{"compound": "SiO2 on Si0.75Ge0.25(110) strained to Si", "system": "Si dangling bond (backed by three Si, a centre of the Pb family) near the interface, 0.8 Å into the Si0.75Ge0.25 from interface 2", "method": "DFT (r2SCAN)", "remark": "one site in one model; one charge is only metastable; the same calculation in HSE06 failed its lab check on Si and SiC", "transition level above valence band of Si0.75Ge0.25 (+1/0) [eV]": -0.23, "transition level above valence band of Si0.75Ge0.25 (0/-1) [eV]": 0.62}
{"compound": "H_i near the HfO2/SiO2/Si0.75Ge0.25(001) interface (Si0.75Ge0.25 strained to Si)", "system": "1.6 Å into the amorphous SiO2 from interface 1, the upper (001) face of Si0.75Ge0.25 against SiO2, bonded to 1 O at charge +1, bonded to 1 Si at charge -1", "method": "hybrid DFT (HSE06)", "remark": "one site in one model; one charge is only metastable; a lower state of another sort isn't counted; this method missed its lab check", "transition level above valence band of Si0.75Ge0.25 (0/-1) [eV]": -1.39, "transition level below conduction band of Si0.75Ge0.25 (0/-1) [eV]": 2.30, "transition level above valence band of amorphous SiO2 (0/-1) [eV]": 2.72, "transition level below conduction band of amorphous SiO2 (0/-1) [eV]": 4.76, "transition level above valence band of amorphous HfO2 (0/-1) [eV]": 2.07, "transition level below conduction band of amorphous HfO2 (0/-1) [eV]": 3.49}